Calculated properties

r2SCAN gives monoclinic SnSi<sub>2</sub> (space group Cm, #8) a cell length a of 17.93 Å, a unit-cell parameter b of 4.112 Å, a c-axis length of 8.235 Å and a β angle of the conventional unit cell of 103.3 deg.
PBEsol gives tetragonal WSi<sub>2</sub> (under -1.2% of biaxial strain in the (001) plane) a cell length a of 3.165 Å and a c-axis length of 7.853 Å. Experiment gives unstrained WSi2 (tetragonal, I4/mmm) a = 3.21, c = 7.829 Å.
PBEsol predicts that Y substituting for Hf (next to 2 N and 4 O) in Hf3N2O3 (space group Cmcm) (1 in 12) has a cell length a of 4.020 Å, a unit-cell parameter b of 10.53 Å, a c-axis length of 10.61 Å, a mean distance between the dopant and its 6 nearest neighbours of 2.242 Å and a lattice volume change on a per-atom basis of 1.570 %.
PBE gives monoclinic Sc<sub>2</sub>AlN<sub>3</sub> (space group P2/m, #10) a cell length a of 5.393 Å, a unit-cell parameter b of 3.103 Å and a c-axis length of 7.598 Å.